Calculated properties

| compound | system | theory | Rh-P distance (new bond in the first product) [Å] | Rh-P Mayer bond order (new bond in the first product) | Hirshfeld charge on the Rh in the first product [e] | H-O distance (new bond in the second product) [Å] | H-O Mayer bond order (new bond in the second product) |
|---|---|---|---|---|---|---|---|
| gas-phase protolysis Rh(C2H4)2(acac) + PH3 → Rh(C2H4)2(PH2) + Hacac | Hacac: acetylacetone (enol), acac: acetylacetonate | ωB97X-D3(BJ) | 2.18 | 1.26 | 0.29 | 1.01 | 0.86 |